* Pd4CuAl5 (space group P4/mmm): r²SCAN ρ × λ (worst axis) 15.1 ×10⁻¹⁶ Ω m²
* MgV2O5 (space group Cmcm): r²SCAN+U average spin moment m_s per V site including the moments it induces 1 μ_B
* rhombohedral intermetallic In2Ga17 (space group R-3m, no. 166): r²SCAN calculated band gap E_g 0.00 eV
* hexagonal zirconium nickel germanide (ZrNi6Ge6) (space group P6/mmm, no. 191): r²SCAN reflectance (λ = 450 nm) 44 %, reflectance (λ = 550 nm) 53 %, reflectance (λ = 633 nm) 53 %, reflectance (λ = 650 nm) 53 %
* orthorhombic calcium palladium arsenide (CaPd4As2) (space group Cmmm, no. 65): r²SCAN ⟨V_Bader⟩(Ca) 13.7 Å^3, ⟨V_Bader⟩(Pd) 18.3 Å^3, ⟨V_Bader⟩(As) 18.7 Å^3
* orthorhombic intermetallic CaYPd2In4 (space group Amm2, no. 38): r²SCAN ρ × λ (worst axis) 20.0 ×10⁻¹⁶ Ω m²
* monoclinic Y6GeAs5 (space group C2/m, no. 12): r²SCAN ⟨V_Bader⟩(Y) 15.8 Å^3, ⟨V_Bader⟩(Ge) 34.4 Å^3, ⟨V_Bader⟩(As) 33.7 Å^3
* Pt2TiAl (space group C2/m): r²SCAN magnitude of C_Q(Al) 6.15 MHz, maximum aluminum nuclear quadrupole resonance (NQR) frequency 1.69 MHz
* NiIr3 (space group Pmmm): r²SCAN K_0 330 GPa
* monoclinic intermetallic Ti6Pt5Ga (space group C2/m, no. 12): r²SCAN n(Ti 3d) per atom summed over filled states 2.9, band center ε_3d − E_F of occupied Ti states -2.03 eV, n(Pt 5d) per atom summed over filled states 8.9, band center ε_5d − E_F of occupied Pt states -4.16 eV, n(Ga 4s) per atom summed over filled states 1.2, band center ε_4s − E_F of occupied Ga states -7.22 eV
* rhombohedral SrGeF6 (space group R-3m, no. 166): r²SCAN energy separation between the two highest valence bands 0.53 eV
* monoclinic bismuth aluminum chromium oxide (Bi4Al7CrO18) (space group P2, no. 3): r²SCAN+U dE_g/dP -41.1 meV/GPa, calculated dE_g/d ln V 4.88 eV, calculated direct band gap deformation potential ∂E_g,dir/∂ln V 4.84 eV, d ln μ/d ln V of the magnetic moment μ 0.08, incompressibility K 119 GPa
* La4Ag3In (space group R-3m): r²SCAN La 5d PDOS at E_F (states/eV/La atom) 1.28, La 4f PDOS at E_F (states/eV/La atom) 0.098, Ag 4d PDOS at E_F (states/eV/Ag atom) 0.085, In 5s PDOS at E_F (states/eV/In atom) 0.037, In 5p PDOS at E_F (states/eV/In atom) 0.35
* monoclinic Ba2Fe2As2N (space group C2/m, no. 12): r²SCAN electric field gradient V_zz at As -2.04 ×10²¹ V/m², η of the EFG at As 0.89, magnitude of C_Q(As) 15.3 MHz, maximum arsenic nuclear quadrupole resonance (NQR) frequency 8.61 MHz, electric field gradient V_zz at N -1.46 ×10²¹ V/m², η of the EFG at N 0.07
* tetragonal intermetallic Au5InBi (space group P4/mmm, no. 123): r²SCAN E_form -0.02 eV atom⁻¹
* tetragonal chromium vanadium oxide (CrV3O10) (space group P-4m2, no. 115): r²SCAN+U+rVV10 Cr 3d PDOS at E_F (states/eV/Cr atom) 1.08, V 3d PDOS at E_F (states/eV/V atom) 0.29, O 2p PDOS at E_F (states/eV/O atom) 0.095
* monoclinic manganese tin oxide (Mn5SnO12) (space group C2/m, no. 12): r²SCAN+U+rVV10 effective electron mass in the b direction 1.1 mₑ, electron effective mass at 19° from the a axis 1.2 mₑ, electron effective mass in a direction tilted 19 degrees from the perpendicular to the ab plane 2.5 mₑ
* Pd7InGe2 (space group I4/mmm): r²SCAN Pd 4d PDOS at E_F (states/eV/Pd atom) 0.18, In 5s PDOS at E_F (states/eV/In atom) 0.064, In 5p PDOS at E_F (states/eV/In atom) 0.33, Ge 4s PDOS at E_F (states/eV/Ge atom) 0.060, Ge 4p PDOS at E_F (states/eV/Ge atom) 0.37
* orthorhombic NiSe2O5 (space group Pbcn, no. 60): r²SCAN+U ⟨V_Bader⟩(Ni) 9.2 Å^3, ⟨V_Bader⟩(Se) 13.7 Å^3, ⟨V_Bader⟩(O) 13.7 Å^3
* orthorhombic intermetallic Ca2Au4Zn5 (space group Fmmm, no. 69): r²SCAN Ca 3d PDOS at E_F (states/eV/Ca atom) 0.58, Au 5d PDOS at E_F (states/eV/Au atom) 0.060, Zn 3d PDOS at E_F (states/eV/Zn atom) 0.008
* monoclinic calcium platinum germanide (Ca2Pt3Ge2) (space group C2/m, no. 12): r²SCAN density of states at the Fermi level 0.37 per eV per atom
* Sc2Ni3Cu (space group P63/mmc): r²SCAN plasma frequency ω_p 3.23 eV, r.m.s. Fermi speed 3.26 ×10⁵ m/s, interconnect figure of merit ρλ 16.4 ×10⁻¹⁶ Ω m², lowest Drude plasma frequency 2.64 eV, highest plasma frequency ω_p in any direction 4.16 eV, product of resistivity and electron mean free path along the most favourable axis 10.1 ×10⁻¹⁶ Ω m²
* MnTi2SbO8 (space group Cmmm): HSE calculated minimum vertical gap between the valence and conduction bands 2.69 eV, calculated band gap including spin-orbit coupling 2.62 eV
* tetragonal RbBCl4 (space group P-421c, no. 114): r²SCAN+rVV10 shifted to the HSE06 gap long-wavelength refractive index 1.61, electronic dielectric constant 2.60, refractive index n (λ = 589 nm) 1.63, birefringence Δn at long wavelengths 0.003, optical birefringence at 589 nm 0.003, V-number 58
* hexagonal strontium aluminum antimonide (Sr5Al5Sb) (space group P-6m2, no. 187): r²SCAN Re(ε) at 633 nm -1.9, Im(ε) at 633 nm 20
* monoclinic zirconium bromide (ZrBr4) (space group P2/c, no. 13): r²SCAN+rVV10 energy separation between the two highest valence bands 0.00 eV
* rhombohedral BaAl2O(BO3)2 (space group R32, no. 155): r²SCAN electron band mass 0.55 mₑ
* cubic strontium silver cobalt oxide (SrAg3Co4O12) (space group Im-3, no. 204): HSE calculated band gap E_g 0.00 eV
* Zr6IrZn (space group R-3): r²SCAN absorptive part of the interband relative permittivity at 0.5 eV 95, absorptive part of the interband relative permittivity at 0.75 eV 68, absorptive part of the interband relative permittivity at 1 eV 47, absorptive part of the interband relative permittivity at 1.25 eV 38, absorptive part of the interband relative permittivity at 1.5 eV 34, absorptive part of the interband relative permittivity at 2 eV 26
* Sr3Rh2Pd2As4 (space group P-3m1): r²SCAN nearest-neighbour Rh–As distance 2.38 angstrom, nearest-neighbour Pd–As distance 2.43 angstrom, nearest-neighbour Sr–As distance 3.23 angstrom, nearest-neighbour Sr–Pd distance 3.28 angstrom
* monoclinic yttrium rhodium germanide (YRhGe3) (space group P2/m, no. 10): r²SCAN density of states at the Fermi level 0.43 per eV per atom
* SrGe5Br12 (space group C2/m): HSE calculated band gap E_g 2.94 eV